r2SCAN meta-GGA gives GaPt5Mn2 [Cmmm] a bulk elastic modulus of 208 GPa.